Q: What does r2SCAN+U, with HSE06's ε∞ give for NiTa2O6 (nickel tantalate) [P321, #150]?
A: The highest optical phonon frequency for q → 0 including the nonanalytic term is 887 cm⁻¹ and the largest principal refractive index is 2.29.

Task: estimate the r2SCAN, with HSE06's ε∞ result for trirutile Ta2VO6.
Answer: highest optical phonon frequency for q → 0 including the nonanalytic term 831 cm⁻¹ and largest principal refractive index 2.58

Task: estimate the r2SCAN+U, with HSE06's ε∞ result for triclinic cupric tungstate.
Answer: highest optical phonon frequency for q → 0 including the nonanalytic term 954 cm⁻¹ and static birefringence 1.02

Task: estimate the r2SCAN+U, with HSE06's ε∞ result for MoBO3 [R-3c].
Answer: highest optical phonon frequency for q → 0 including the nonanalytic term 1374 cm⁻¹

Task: estimate the r2SCAN+U, with HSE06's ε∞ result for Na2NiTiO4 [Pbcm].
Answer: highest optical phonon frequency for q → 0 including the nonanalytic term 708 cm⁻¹ and static birefringence 2.57

Q: What does r2SCAN+U, with HSE06's ε∞ give for CdVO3 [Pnma]?
A: The highest optical phonon frequency for q → 0 including the nonanalytic term is 964 cm⁻¹ and the largest principal refractive index is 2.02.

Task: estimate the r2SCAN+U, with HSE06's ε∞ result for FeTaO4 (iron orthotantalate) [P2_1/c, #14].
Answer: highest optical phonon frequency for q → 0 including the nonanalytic term 872 cm⁻¹ and largest principal refractive index 2.39

Q: What does r2SCAN, with HSE06's ε∞ give for TlGdTi2O6 [Cmc2_1, #36]?
A: The highest optical phonon frequency for q → 0 including the nonanalytic term is 854 cm⁻¹.

Q: What does r2SCAN+U, with PBEsol+U's ε∞ give for CuFe2InSe4 [I-42m, #121]?
A: The highest optical phonon frequency for q → 0 including the nonanalytic term is 241 cm⁻¹ and the largest principal refractive index is 3.15.

Q: What does r2SCAN+U, with HSE06's ε∞ give for Ta2V4O9 [P321]?
A: The highest optical phonon frequency for q → 0 including the nonanalytic term is 743 cm⁻¹.

Q: What does r2SCAN+U, with HSE06's ε∞ give for CoSnTa2O8 [Cmmm, #65]?
A: The highest optical phonon frequency for q → 0 including the nonanalytic term is 838 cm⁻¹ and the static birefringence is 5.54.

Task: estimate the r2SCAN+rVV10, with PBEsol+U's ε∞ result for Mn4Sb2S7 [P-1, #2].
Answer: highest optical phonon frequency for q → 0 including the nonanalytic term 320 cm⁻¹ and largest principal refractive index 3.69

Task: estimate the r2SCAN+rVV10, with HSE06's ε∞ result for Sr2Eu(PO4)2 [R-3m, #166].
Answer: highest optical phonon frequency for q → 0 including the nonanalytic term 1151 cm⁻¹ and total hyperbolic bandwidth 217 cm⁻¹

Q: What does r2SCAN+U, with HSE06's ε∞ give for CaVO3 [Pnma, #62]?
A: The highest optical phonon frequency for q → 0 including the nonanalytic term is 973 cm⁻¹ and the largest principal refractive index is 1.87.

Task: estimate the r2SCAN, with HSE06's ε∞ result for Sc6IrO12 [R-3, #148].
Answer: highest optical phonon frequency for q → 0 including the nonanalytic term 770 cm⁻¹ and largest principal refractive index 2.31

Q: What does r2SCAN+U, with HSE06's ε∞ give for graftonite iron(II) orthophosphate [P2_1/c, #14]?
A: The highest optical phonon frequency for q → 0 including the nonanalytic term is 1170 cm⁻¹ and the inverse effective dielectric constant (1/ε_∞ − 1/ε_0) is 0.233.

Q: What does r2SCAN, with HSE06's ε∞ give for Gd3Al5O12 (gadolinium aluminium garnet) [Ia-3d, #230]?
A: The highest optical phonon frequency for q → 0 including the nonanalytic term is 850 cm⁻¹.

Q: What does r2SCAN+U, with HSE06's ε∞ give for Al2CrV3O12 [C2/m, #12]?
A: The highest optical phonon frequency for q → 0 including the nonanalytic term is 1040 cm⁻¹ and the static birefringence is 3.27.

Task: estimate the r2SCAN+U, with HSE06's ε∞ result for CuV2O6 [P-1].
Answer: highest optical phonon frequency for q → 0 including the nonanalytic term 1017 cm⁻¹ and static birefringence 1.29

Q: What does r2SCAN, with HSE06's ε∞ give for orthorhombic Gd2TiO5?
A: The highest optical phonon frequency for q → 0 including the nonanalytic term is 881 cm⁻¹.

Q: What does r2SCAN+U, with HSE06's ε∞ give for NbWO5 [P4/n, #85]?
A: The highest optical phonon frequency for q → 0 including the nonanalytic term is 958 cm⁻¹ and the static birefringence is 1.08.

Q: What does r2SCAN+U, with HSE06's ε∞ give for hexagonal YFO [P6_3cm, #185]?
A: The highest optical phonon frequency for q → 0 including the nonanalytic term is 733 cm⁻¹.

Task: estimate the r2SCAN, with HSE06's ε∞ result for CaMgMn2O4 [Pmn2_1, #31].
Answer: highest optical phonon frequency for q → 0 including the nonanalytic term 633 cm⁻¹

Q: What does r2SCAN+U, with HSE06's ε∞ give for Ba3SrNiO5 [P4/nmm, #129]?
A: The highest optical phonon frequency for q → 0 including the nonanalytic term is 582 cm⁻¹ and the width of the negative-permittivity region between 30 and 330 cm⁻¹ is 159 cm⁻¹.

Q: What does r2SCAN+U, with HSE06's ε∞ give for ordered Ba0.5Sr0.5MnO3 [Fm-3m, #225]?
A: The highest optical phonon frequency for q → 0 including the nonanalytic term is 730 cm⁻¹ and the largest principal refractive index is 2.82.

Q: What does r2SCAN+U, with HSE06's ε∞ give for calcite-type iron(III) borate?
A: The highest optical phonon frequency for q → 0 including the nonanalytic term is 1377 cm⁻¹.

Task: estimate the r2SCAN+U, with HSE06's ε∞ result for TiVO4 [P-42_1m, #113].
Answer: highest optical phonon frequency for q → 0 including the nonanalytic term 869 cm⁻¹ and largest principal refractive index 2.64

Q: What does r2SCAN, with HSE06's ε∞ give for Gd2W4O15 [P2_1/c, #14]?
A: The highest optical phonon frequency for q → 0 including the nonanalytic term is 1013 cm⁻¹ and the width of the negative-permittivity region between 770 and 1250 cm⁻¹ is 47 cm⁻¹.

Q: What does r2SCAN+U, with HSE06's ε∞ give for NpWO6 [Pc, #7]?
A: The highest optical phonon frequency for q → 0 including the nonanalytic term is 1020 cm⁻¹ and the largest principal refractive index is 2.32.

Q: What does r2SCAN+rVV10, with HSE06's ε∞ give for BeVF4 [Cmcm, #63]?
A: The highest optical phonon frequency for q → 0 including the nonanalytic term is 985 cm⁻¹ and the total hyperbolic bandwidth is 461 cm⁻¹.

Task: estimate the r2SCAN, with HSE06's ε∞ result for Gd2Si2O7 [C2/m].
Answer: highest optical phonon frequency for q → 0 including the nonanalytic term 1129 cm⁻¹

Q: What does r2SCAN+U, with HSE06's ε∞ give for Nb6V3O11 [P-3m1, #164]?
A: The highest optical phonon frequency for q → 0 including the nonanalytic term is 665 cm⁻¹.